DFT results

When the O primary knock-on atom (PKA) in IGZO (layered, Ga/Zn-ordered structure, axes b < a < c, bonded to 2 Ga and 2 Zn, 182-atom cell at 0 K, kicked about 3° off the line of one of its bonds, towards that neighbour, 3° from pointing at a bonded neighbour, 82° from the c axis, on a line that passes 0.1 Å from the Ga atom 1.9 Å ahead) is calculated with r2SCAN molecular dynamics (remark: this method missed its lab check in oxides; may be off, as a trajectory didn't conserve energy well; from the kinematics of one head-on collision with a free atom), the threshold Xe ion energy for any lasting displacement damage is 88.3 eV and the knock-on threshold E_th (incident electron energy, any stable defect) is 207 keV.